Calculated properties

Q: What does DFT-r2SCAN give for hexagonal SnAgBa (P6_3/mmc, no. 194)?
A: The theoretical density is 6.54 g cm⁻³, the energy relative to the most stable decomposition products is 23 meV atom⁻¹, the E_coh per atom is 3.26 eV/atom and the density of states at the Fermi energy is 0.20 per eV per atom.

Q: What does r2SCAN+U+rVV10 give for monoclinic Mn4AsBr5 (C2/m, no. 12)?
A: The magnetic moment per atom is 0.00 μB/atom.

Q: What does DFT-r2SCAN give for trigonal Mo2GaKO8 (P-3, no. 147)?
A: The volume per atom is 15.9 A^3/atom.

Task: estimate the DFT-r2SCAN result for rhombohedral HoRbO2 (R-3m, no. 166) (remark: 4f moments left out).
Answer: magnetic moment per atom 0.00 μB/atom

Q: What does r2SCAN+U give for Na5Fe3O8 (C2/m) (remark: the magnetic order is undecided)?
A: The max. atomic moment is 3.97 μB.

Q: What does DFT-r2SCAN give for monoclinic OsGaPb2O6 (C2/m, no. 12)?
A: The max. atomic moment is 1.30 μB, the spontaneous magnetization is 0.00 T and the energy gain of the FM state over the most stable alternative spin configuration is -50.8 meV per magnetic atom.

Q: What does r2SCAN+U give for orthorhombic CrTl2NaO4 (Imm2, no. 44)?
A: The volume per atom is 19.5 A^3/atom.

Task: estimate the r2SCAN+U+rVV10 result for monoclinic V2SCl3 (C2/c, no. 15).
Answer: volume per atom 19.7 A^3/atom